Calculated properties

| Compound | Symmetry | Case | Method | Remark | Result |
|---|---|---|---|---|---|
| HfO2/GaN(0001) interface with a nearby oxygen vacancy | - | 4.8 Å into the amorphous HfO2 from interface 1, the Ga face, (0001), of GaN against HfO2, total charge +1, reaction: H in the O vacancy → the vacancy + H on a nearby anion | HISS + transition-state theory with a kT/h prefactor | one path at one site in one model; a higher saddle may be missing; not checked against measurements | log10(k_f/s⁻¹) with zero-point energy correction at 125 °C -21.2; log10(k_f/s⁻¹) with zero-point energy correction at 400 °C -7.0; zero-point-corrected log10 of the reverse reaction rate in s⁻¹ at 125 °C 7.4; zero-point-corrected log10 of the reverse reaction rate in s⁻¹ at 400 °C 9.9 |
| zinc-blende ZnS | F-43m | interstitial H, net spin 1 μB at charge 0 and 0 μB at charge -1 | DD-r2SCAN | one charge is never the lowest (negative U); such values missed their lab check | emission bandwidth at 0 K for electron capture by a center of charge 0 0.27 eV; photoluminescence linewidth at 0 K for recombination of a valence-band hole with the defect in charge state -1 0.26 eV |
| reactant adduct in the vapor-phase protolysis step NiClF + HF → NiF2 + HCl | - | triplet | ωB97X-D3(BJ) | - | r(Ni–Cl) of the scissile bond 2.08 angstrom; MBO of the Ni–Cl bond that breaks in the reaction 1.12; r(H–F) of the scissile bond 0.98 angstrom; MBO of the H–F bond that breaks in the reaction 0.80; Ni–F distance (bond formed in the reaction) 2.13 angstrom; Ni-F Mayer bond order (bond formed by the reaction) 0.29 |
| α-cristobalite SiO2(101) with a single-silanol surface concentration of 4.9 × 10¹⁴ cm⁻² | - | reaction O-H* + InMe2(dmp) → O-InMe(dmp)* + CH4 (first ligand exchange; dmp = 3-dimethylaminopropyl), 1.63 nm² cell | HSE06-D3(BJ)//r2SCAN+rVV10 | - | calculated pre-reaction bandgap of the thin slab with surface states included 7.75 eV; slab HOMO energy vs. vacuum before reaction -9.20 eV; lowest unoccupied orbital energy of the unreacted slab on the vacuum scale -1.44 eV; calculated thin-slab E_g at the TS including surface states 5.36 eV; calculated energy gap of the reacted thin slab including surface states once any gaseous product has left 5.64 eV; vacuum-aligned highest occupied eigenvalue of the slab in the final state without any gas-phase product -6.44 eV |
| N-site-doped AlN (P63mc, [O]/([O]+[N]) = 6.25%, N_O = 3.0×10²¹ cm⁻³) | - | periodic array of neutral dopants, at the undoped r2SCAN lattice, no spin-orbit coupling | r²SCAN | not checked against measurements; one dopant per cell can't show mixed charge states | number of free electrons per dopant atom 1 |
| monoclinic zirconia | - | C–Hf defect pair (C_O–Hf_Zr), charge -1, spin 1/2, on the O site with 4 Zr at a mean 2.21 Å, about C1 symmetry, nucleus: Hf with 6 O at 2.08 to 2.25 Å and 1 C at 2.23 Å, part of the defect, 2.23 Å from the atom with the most spin | HSE | this charge is never the stable one; the isotropic part lacks core polarization | ¹⁷⁷Hf HFC principal value A_ii (lowest in magnitude) -18.4 MHz; ¹⁷⁷Hf principal hyperfine coupling constant (middle by magnitude) -18.8 MHz; hafnium-177 hyperfine interaction tensor eigenvalue farthest from zero -20.5 MHz |
| the reaction AlH(CH3)2* → AlH(CH3)* + CH3* on Al/Co-terminated CoAl(110) precovered with 6.6 CH3 per nm² | - | 0.91 nm² cell | optB88-vdW//rev-vdW-DF2 | the same calculation in rev-vdW-DF2 missed its lab check on clean surfaces' barriers; the saddle has no imaginary mode on a rigid slab; the layer rearranges into a higher form than its reference, and a lower one may exist | transition-state energy relative to the gas-phase reactant -0.49 eV |
| amorphous indium zinc oxide with an atomic In:Zn ratio of 1:1 | - | In atom (bonded to 6 O; 3.68 Å from the defect) at an O vacancy (charge +2; the missing O was bonded to 2 In and 2 Zn; nearest metals Zn at 2.1 Å, In at 2.3 Å, Zn at 2.5 Å, In at 3.0 Å and In at 3.6 Å) | r²SCAN | such values missed their lab check, which had only other elements; a learned potential made the glass; includes a lasting rearrangement of the glass | ¹¹⁵In quadrupole coupling C_Q (eQV_zz/h) -56 MHz; EFG tensor asymmetry 0.55 |
| an O vacancy with added H near the interface of amorphous ZrO2 on amorphous Al2O3 | - | 0.6 Å into the amorphous ZrO2 from interface 1 | r²SCAN | one site in one model; the passivant doesn't stay bonded at the defect; a nearby site is lower; a lower state of another sort isn't counted; includes a wider rearrangement of the stack; its depth differs with its charge; the same calculation in HSE06 missed its lab check | ε(+3/+1) − E_VBM, a-ZrO2 2.13 eV |
| the gas-phase ion-pair formation e⁻ + Mg(OH)(acac) → Mg(OH)⁺ + acac⁻ + e⁻ | - | acac: acetylacetonato | r2SCAN-D4//ωB97X-D3(BJ) | not checked against measurements | thermodynamic threshold energy at 0 K 9.81 eV |
| TaN(001)/m-HfO2(001)/TaN(001) MIM structure | - | Ta atom (bonded to 5 N at 1.97 to 2.53 Å; 2.0 Å from the defect's centre; in the electrode's outer plane) at an O vacancy (2.0 Å into the monoclinic HfO2(001) from the electrode's outer plane) in a stack | LAK ΔSCF on r2SCAN geometries | atoms' shifts narrowly missed their lab check; one small model of the interface; the stack has a lower, rebuilt form; atoms move off their sites | Ta 4f core-level shift relative to the same atom in the defect-free structure -0.06 eV |
| Ge(110)-H surface (one H on each top Ge atom) at an adsorbed HCl coverage of 1.5 per nm² | - | removal of one surface atom as GeCl2(g), 1.36 nm² cell | RPBE//r2SCAN+rVV10 | not checked against measurements; a rebuilt layer, which a real surface needn't reach; an upper bound | energy of removal at the most favourable site found, using surface ligands where any are needed 1.80 eV |
| adsorbed NH2NH on Ru(0001) with preadsorbed PF3 at 2.9 per nm² | - | 1.02 nm² cell | r2SCAN+rVV10//rev-vdW-DF2 | the same calculation in rev-vdW-DF2 missed its lab check on clean surfaces | energy of formation from NH3(g) and H2(g) -0.09 eV; coverage-induced change in adsorption energy from the clean surface (positive if weaker) -0.15 eV |
| IrAl | Pm-3m | migration of the Ar interstitial | PBEsol on rescaled r2SCAN geometries | not checked against measurements; the real crystal is probably full of vacancies, unlike this ideal one; the small cell strains the interstitial, raising its energy; the small cell strains the saddle, raising its energy | migration barrier for 3D diffusion without ZPE correction 0.40 eV; E_m for 3D diffusion (incl. r2SCAN ZPE) 0.38 eV |
| CuCl on C2H5-covered, Al-terminated θ-CuAl2(001) (C2H5 coverage 6.2 nm⁻²) | - | 1.46 nm² cell | optB88-vdW//rev-vdW-DF2 | the same calculation in rev-vdW-DF2 missed its lab check on clean surfaces; the surface itself rearranges; an adsorbed state may be short-lived; the layer has a lower arrangement that the search missed | coverage-induced change in adsorption energy from the clean surface (positive if weaker) 0.83 eV |
| amorphous HfO2 with 6.7 OH per nm², then with OH replaced by Cl at 6.7 per nm² | - | recoil ejection of HfCl4 from the surface, kick along the outward normal to the group HfCl4 as a whole with ligands that it shared with its neighbours, which has 2 Hf-O and 4 Cl-Hf bonds to the surface and whose Hf lies 2.37 Å below the highest atom, 1.19 nm² cell at 0 K | r²SCAN | a learned potential made the glass; on a coarse k-mesh that may miss the band edges | calculated band-gap energy of the slab before the impulse is applied 4.23 eV |
| amorphous gallium zinc oxide with an atomic Ga:Zn ratio of 1:1 | - | Ga atom (bonded to 5 O; to 4 O without the defect; 3.77 Å from the defect) at an O vacancy (charge 0; the missing O was bonded to 2 Ga and 1 Zn; nearest metals Ga at 1.5 Å, Ga at 1.6 Å, Zn at 2.3 Å, Zn at 3.3 Å and Ga at 3.6 Å) | HSE06 on r2SCAN geometries | such values missed their lab check; a learned potential made the glass | nuclear quadrupole coupling constant C_Q of ⁷¹Ga -18.9 MHz |
| beta-gallium oxide | C2/m | Hf–In defect pair (Hf_Ga–In_Ga), charge +1, on the Ga site with 6 O at 1.94 to 2.07 Å | r²SCAN | such values missed their lab check | O 1s binding energy shift from the defect-free crystal in the initial-state approximation, for one atom 3.4 Å from the defect centre (lower value of 2 site types at this distance) 0.15 eV; initial-state chemical shift of the oxygen 1s binding energy, referenced to the perfect lattice, for the atom with the higher value of 2 distinct kinds lying 3.4 Å from the centre of the defect 0.24 eV; O 1s initial-state CLS (binding-energy scale, perfect-crystal reference) of one atom at a distance of 4.7 Å from the defect centre 0.50 eV |
| amorphous InGaZnO_x (In/Ga/Zn molar ratio 4/2/3) | - | O atom (neighbours In at 2.09 Å (which has 6 O), In at 2.10 Å (5 O), In at 2.22 Å (5 O); 2.62 Å from the defect) at an O vacancy holding one H (charge -1; as H on metal; the missing O was bonded to 3 In and 1 Zn; nearest metals In at 2.0 Å, In at 2.0 Å, Zn at 2.3 Å, In at 2.7 Å and Zn at 3.2 Å) | HSE06 ΔSCF on r2SCAN geometries | not checked against measurements; a learned potential made the glass; it may ionize in a larger cell; metals trap two of the electrons, and in HSE06 such forms are almost never as stable as charge +1; without the cell's charged background, about 0.2 eV higher per unit of positive charge | E_B(O 1s) − ⟨E_B(O 1s, defect-free film)⟩ -1.30 eV |
| diamond cubic Si | Fd-3m | Ag on Si's site next to interstitial H, in its lowest form at each charge | r²SCAN | the spin is unsure | relaxation volume in charge state 0 13.7 Å^3; slope of the defect formation energy versus biaxial strain in the (001) plane (tensile positive) for charge state 0 -105 meV/%; strain derivative of the defect formation energy for uniaxial stress along [110] (tensile strain positive), charge state 0, minimum over defect orientations -71 meV/%; dE_f/dε for uniaxial stress ∥ [110] (ε > 0 in tension, q = 0, max. over orientations) -28 meV/% |
| F-43m AlAs with [C_As] = 1.4×10²¹ cm⁻³ (6.25% of As sites) | - | periodic array of neutral dopants, at the undoped r2SCAN lattice, no spin-orbit coupling | LAK on r2SCAN geometries | not checked against measurements | hole–dopant scattering potential (rms matrix element × cell volume) for states 0.78 Å⁻¹ apart and 0.18 eV from the band edge 60 eV Å³ |
| loss of H⁺ from [Sc(C2H5NO2)(OH)(H2O)4]²⁺ to form [Sc(C2H4NO2)(OH)(H2O)4]⁺ in aqueous solution | - | ligand, in any protonation state: glycinate | PBE0-D3(BJ)/SMD//B3LYP-D4 with 12 explicit outer waters | the same calculation in ωB97M-V/SMD missed its lab check; the method's mean absolute error on like measurements is 2.2 log units | pKa (25 °C) 3.5 |
| missing O atom with S added, near the boundary of amorphous HfO2 on amorphous SiO2 | - | 1.2 Å into the amorphous HfO2 from interface 1 | HSE | one site in one model | net spin moment of the cell at charge 0 0.00 Bohr magnetons; nearest-neighbour distance of the S atom (S–Hf), q = 0 2.469 angstrom; net atomic charge on the S atom from IAO population analysis, charge state 0 -0.58 e |
| amorphous InGaZnO_x (In/Ga/Zn molar ratio 2/1/3) | - | In atom (bonded to 6 O; 3.10 Å from the defect) at an O vacancy (charge +2; the missing O was bonded to 1 In and 3 Zn; nearest metals Zn at 1.9 Å, Zn at 2.1 Å, In at 2.5 Å, Zn at 2.6 Å and Zn at 3.1 Å) | r²SCAN | such values missed their lab check, which had only other elements; a learned potential made the glass | ¹¹⁵In quadrupole coupling C_Q (eQV_zz/h) 142 MHz; EFG tensor asymmetry 0.30 |
| Co(0001) slab, initially bare, with H surface coverage of 19.0 atoms per square nanometre | - | 0.63 nm² cell | r2SCAN+rVV10 | from a provisional projection | mean H-Co ICOHP (added H bonded to 3 Co, in an hcp hollow) -1.40 eV; mean H-Co bond order ICOBI (added H bonded to 3 Co, in an hcp hollow) 0.19 |
| amorphous gallium zinc oxide with an atomic Ga:Zn ratio of 1:5 | - | O atom (bonded to 1 Ga and 3 Zn; 3.07 Å from the defect) at an O vacancy (charge 0; the missing O was bonded to 1 Ga and 3 Zn; nearest metals Zn at 1.5 Å, Zn at 1.6 Å, Zn at 1.6 Å, Ga at 2.6 Å and Zn at 3.2 Å) | r²SCAN | not checked against measurements; a learned potential made the glass; with the core hole its sign may differ | initial-state O 1s core-level binding energy shift relative to the O average in the defect-free film -0.39 eV; initial-state contribution to the O 1s binding energy shift, referenced to the same atom with no defect present -0.18 eV |
| amorphous indium gallium oxide with an atomic In:Ga ratio of 3:1 | - | O atom (bonded to 3 In; 3.06 Å from the defect) at an O vacancy holding one H (charge +1; as H on metal; the missing O was bonded to 3 In and 1 Ga; nearest metals In at 2.1 Å, Ga at 2.2 Å, In at 2.2 Å, In at 2.5 Å and In at 3.4 Å) | r²SCAN | such values missed their lab check; a learned potential made the glass | ¹⁷O QCC (C_Q) 4.68 MHz; EFG tensor asymmetry 0.71 |
| a-Si3N4 with NH2 and NH surface densities of 4.3 and 4.3 nm⁻² | - | gain peak (mostly the symmetric C-H stretch of CH3 bonded to Si) in the infrared difference spectrum (after less before, reacting groups only, field normal to the surface, 20 cm-1 line width) of the step N-H* + SiMe3(NMe2) → N-SiMe3* + HNMe2, 1.2 nm² cell | r2SCAN+rVV10 | not checked against measurements; one small patch, and a learned potential made the glass; the product may have lower forms | per-cell gain in infrared absorption intensity, given as that of one equally tall line 3.8 km/mol |
| gaseous GaClBr2 | - | name: dibromochlorogallium | binary-encounter-Bethe (BEB) theory on Hartree-Fock orbitals with an ωB97M-V threshold | this method missed its lab check | maximum of the total ionization cross section σ_ion(E) for electron collisions 12.9 Å² |
| CuAu-type InGaAs2 | - | Hf substituting for Ga (Hf_Ga), an ordered alloy, in its lowest form at each charge | HSE | not checked against measurements | relaxation volume at charge +1, Fermi level at the top of the valence band 13.0 Å^3; relaxation volume in charge state +1 with the Fermi level at the conduction band minimum 29.7 Å^3; dΔE_f/dε for (001) in-plane biaxial strain (positive in tension), q = +1, ε_F = 0 at the VBM -107 meV/%; uniaxial-stress strain coefficient of the formation energy along [100], indexed in the tetragonal cell, tensile strain positive, q = +1, Fermi energy at the valence-band edge -52 meV/% |
| the transition state of the gas-phase protolysis Pt(CH3)2CpCl + HCl → Pt(CH3)CpCl2 + CH4 | - | singlet path, step 1 of 2 | ωB97X-D3(BJ) | - | H–C distance (bond formed in the reaction) 1.27 angstrom; H-C Mayer bond order (bond formed by the reaction) 0.51 |
| Ru2Al3 | I4/mmm | Ca impurity, rich limits set by the pure elements or spontaneous vacancies, ignoring other compounds | optB86b-vdW on r2SCAN geometries | the same calculation in r2SCAN missed its lab check | equilibrium E_a for Ru-vacancy-assisted diffusion from the ground-state site, Ru-rich 6.37 eV; Al-rich equilibrium activation enthalpy of diffusion via V_Ru, with its most stable site as the zero of energy 2.94 eV |